First-principles data

Eu2O2Se (space group P-3m1), -2% uniaxial strain along [11-20] by PBEsol+SOC → total magnetic moment per atom 2.39 μB/atom
triclinic In2 Mn1 S2 Se2 (space group P1), lattice fixed to that of MnGa2S2Se2 by r2SCAN+rVV10 → total magnetic moment per atom 0.71 μB/atom
tetragonal Fe2 Mo1 N1 Sc1 (space group P4/mmm), lattice fixed to that of MoFe2GaN by r2SCAN+rVV10 → total magnetic moment per atom 0.82 μB/atom
tetragonal Co6 Lu1 Sc1 Ti4 (space group I4/mmm) by rVV10 → total magnetic moment per atom 0.34 μB/atom